At the PBEsol on HSE06 geometries level, an Al–Ca defect pair (Al(Ga)–Ca(Ga)) in hexagonal GaN (charge +1, spin 1, about C1 symmetry, nucleus: N with 3 Ga at 1.96 to 1.98 Å and 1 Ca at 2.27 Å, with the most spin) shows an isotropic part of the nitrogen-14 hyperfine tensor of 5.80 MHz, an axial part b of the ¹⁴N hyperfine interaction (A∥ = a_iso + 2b) of 8.82 MHz, a ¹⁴N quadrupole coupling constant e²qQ/h of 0.51 MHz and a Voronoi atomic spin population ρ of 0.387 electrons.
At the r2SCAN on HSE06 geometries level, an Y–vacancy defect pair (Y(Al)–V(N)) in 2H-AlN (charge -2, spin 1/2, about Cs symmetry, nucleus: N with 4 Al at 1.86 to 1.99 Å, 3.53 Å from the atom with the most spin, mean of 2 alike) (remark: in a test radical the isotropic part was over 25% off the all-electron value) shows an isotropic part of the nitrogen-14 hyperfine tensor of 35.5 MHz and an axial part b of the ¹⁴N hyperfine interaction (A∥ = a_iso + 2b) of 2.62 MHz.
At the HSE06 level, a Mg–Mg defect pair (Mg(B)–Mg(B)) in c-BN (charge 0, spin 1, about C2v symmetry, nucleus: N with 4 B at 1.53 to 1.58 Å, 4.83 Å from the atom with the most spin, mean of 2 alike) (remark: probably depends on the cell's size) shows an isotropic part of the nitrogen-14 hyperfine tensor of 2.10 MHz, an axial part b of the ¹⁴N hyperfine interaction (A∥ = a_iso + 2b) of 1.91 MHz, a ¹⁴N quadrupole coupling constant e²qQ/h of 0.27 MHz, a nuclear quadrupole coupling asymmetry η of 0.37, a Voronoi atomic spin population ρ of 0.061 electrons and a PAW-sphere s spin population of the atom of 0.003 electrons.
At the PBEsol on HSE06 geometries level, a Mg–O defect pair (Mg(Si)–Oᵢ) in beta-Si₃N₄ in No. 176 (charge -1, spin 1/2, about Cs symmetry, nucleus: N with 3 Si at 1.74 Å, 2.97 Å from the atom with the most spin) shows an isotropic part of the nitrogen-14 hyperfine tensor of 0.48 MHz, an axial part b of the ¹⁴N hyperfine interaction (A∥ = a_iso + 2b) of 1.29 MHz, a ¹⁴N quadrupole coupling constant e²qQ/h of -2.22 MHz and a Voronoi atomic spin population ρ of 0.022 electrons.